Computed values

Formula; Symmetry; Case; Functional; Result
PtCl2(OH)2²⁻ (aq); -; square-planar coordination, spin singlet; ωB97M-V/SMD//B3LYP-D4 with 12 explicit outer waters; net intrinsic atomic orbital charge of the outer-sphere water molecules -0.56 e
rutile GeO2; P42/mnm; Ir on Ge's site, charge 0, spin 1/2, about D2h symmetry, nucleus: O with 3 Ge at 1.88 to 1.91 Å, 3.93 Å from the atom with the most spin, mean of 8 alike; r²SCAN on HSE06 geometries; "¹⁷O NQCC 7.82 MHz; local spin population from Voronoi analysis 0.002 electrons"